compound  space group  functional  result
Mo3S3Br  R-3  DFT (r2SCAN)  density 5.53 g/cm^3; energy relative to the most stable decomposition products 11 meV atom⁻¹; cohesive energy (E_coh) 4.68 eV per atom
orthorhombic Au5Ir3Te6  Cmcm  DFT (r2SCAN)  density 11.70 g/cm^3; energy relative to the most stable decomposition products 142 meV atom⁻¹; cohesive energy (E_coh) 3.80 eV per atom; density of states at the Fermi level 0.42 per eV per atom
orthorhombic silver metagermanate  Pbcm  DFT (r2SCAN)  density 6.32 g/cm^3; energy relative to the most stable decomposition products 34 meV atom⁻¹; cohesive energy (E_coh) 3.98 eV per atom
cubic Ti3ON3  I-43m  DFT (r2SCAN)  density 4.49 g/cm^3; energy relative to the most stable decomposition products 58 meV atom⁻¹; cohesive energy (E_coh) 6.54 eV per atom; density of states at the Fermi level 0.20 per eV per atom
cubic Ag6(SO4)(SeO4)F2  F-43m  r2SCAN+rVV10  density 6.07 g/cm^3; energy relative to the most stable decomposition products 40 meV atom⁻¹; cohesive energy (E_coh) 3.57 eV per atom
monoclinic Na4Nb2S11  C2  DFT (r2SCAN)  density 2.27 g/cm^3; energy relative to the most stable decomposition products 61 meV atom⁻¹; cohesive energy (E_coh) 3.85 eV per atom
tetragonal BeZnSn2As4  I-4  DFT (r2SCAN)  density 5.35 g/cm^3; energy relative to the most stable decomposition products 5 meV atom⁻¹; cohesive energy (E_coh) 3.16 eV per atom
cubic Ba2TiGeO6  Pm-3m  r2SCAN+rVV10  density 6.66 g/cm^3; energy relative to the most stable decomposition products 52 meV atom⁻¹; cohesive energy (E_coh) 6.02 eV per atom